When the In<sub>Ga</sub> defect (3-fold site) in Sr<sub>6</sub>Ga<sub>5</sub>N [R-3c, No. 167] (1 in every 10 substituted) is calculated with PBEsol, the substitution energy is 0.01 eV.
We ran PBEsol on ThFe<sub>2</sub>Ge<sub>2</sub> [I4/mmm, No. 139] and found that its electronic density of states near the Fermi level (within about 0.4 eV) is 0.793 states/eV per atom.
We ran r2SCAN on the (101) surface of Sc3Co2Zn [P4/mmm] (5.9 Å film) and found that its net magnetic moment μ is 0.17 μ_B/atom.
When Zr<sub>3</sub>FeCu [C2/m, No. 12] is calculated with HSE06 (remark: doubtful: it includes the strain energy of another functional's geometry), the formation energy per atom is 0.18 eV/atom.
We ran SevenNet-l3i5 (machine-learned potential) on Cr<sub>8</sub>Ru<sub>5</sub> [R-3m, No. 166] and found that its formation energy per atom is 0.03 eV/atom.
When La substituting for Ba in BaCd2 [Imma] (1 in 8) is calculated with PBEsol, the electronic density of states near the Fermi level (within about 0.4 eV) is 0.784 states/eV per atom.
We ran r2SCAN on the He<sub>i</sub><sup>×</sup> defect in Ge<sub>6</sub>TeSe<sub>5</sub> [Cm, No. 8] (36-atom simulation cell) and found that its largest atomic shift in the host crystal is 0.410 Å.
We ran rev-vdW-DF2 on WAs<sub>2</sub> [Cmc2<sub>1</sub>, No. 36] (remark: doubtful: it includes the strain energy of another functional's geometry) and found that its formation energy per atom is 0.01 eV/atom.
When a (11-20)-oriented surface of VNiGa [P6<sub>3</sub>/mmc, No. 194] (8.2 Å thick) is calculated with r2SCAN+SOC, the electronic density of states near the Fermi level (within about 0.2 eV) is 0.747 states/eV per atom.
When an atomically thin sheet of SnPtS<sub>3</sub>Se [Cm, No. 8] (N = 3 layers) is calculated with rVV10 (remark: doubtful), the electron affinity χ is 5.37 eV.
We ran r2SCAN on a (100)-oriented surface of Hg<sub>2</sub>SeTe [Pmn2<sub>1</sub>, No. 31] (13.4 Å thick) and found that its specific surface energy is 0.17 J/m2.
We ran r2SCAN on the V<sub>W</sub><sup>×</sup> defect (next to 8 W) in W<sub>3</sub>Mo [Fm-3m, No. 225] (supercell of 32 atoms, under molybdenum-rich conditions) (remark: doubtful) and found that its formation energy E<sub>f</sub> is 3.42 eV.